HSE06 with spin–orbit coupling predicts that the interface of Al0.625Ga0.375N with In0.1875Al0.8125N (substrate: GaN(0001)) has a conduction-band edge of the second layer above that of the first layer of -0.422 eV and a theoretical band gap of the first layer of 4.310 eV.
r2SCAN with HSE06 band edges gives a ZrNi3/4H-SiC(000-1) stack (remark: this method failed its lab check) a φ_Bn of 1.51 eV and a φ_Bp of 1.63 eV.
HSE06 with r2SCAN's spin-orbit shift predicts that a PtSeS/In2Se3-tet van der Waals heterostructure has a theoretical band gap of the bottom layer of 1.504 eV and a theoretical band gap of the top layer of 2.111 eV.
r2SCAN+rVV10 with HSE06 band edges predicts that TiN(001) on NaF(110) (rock salt structure) has a φ_Bn of 1.61 eV.